{"formula": "an extra Rh atom in hydrogenated amorphous silicon carbonitride (SiCN:H) with 21% H", "case": "charge +3, mean over cells' lowest sites", "xc": "r2SCAN", "remark": "this method missed its lab check; the glass is a bond-switching model; the guest binds to a flaw of the glass in some cells", "distance from Rh to its nearest atom [Å]": 1.84}